Calculated properties

r²SCAN on HSE06 geometries predicts that $\mathrm{Au_{Si}}$-$\mathrm{Se_{Si}}$ in diamond cubic silicon (charge +1, spin 1, about C3v symmetry, nucleus: Au with 3 Si at 2.40 Å and 1 Se at 2.74 Å, part of the defect and with the most spin) (remark: transition-metal guests' couplings missed their lab check; the ground state is unsure; the orbital term is left out, and may be large) has an isotropic ¹⁹⁷Au hyperfine coupling a of -57.3 MHz and an axial ¹⁹⁷Au hyperfine coupling b (A∥ = a + 2b) of -10.7 MHz.